Calculated properties

a-InGaZnO4 (low density, 4.75 g/cc), Zn atom (bonded to 4 O at 1.89 to 1.96 Å), sample 5, generated by quenching, no defect introduced | LAK on r²SCAN geometries (remark: such values missed their lab check; a learned potential made the glass) | ⁶⁷Zn C_Q 10.0 MHz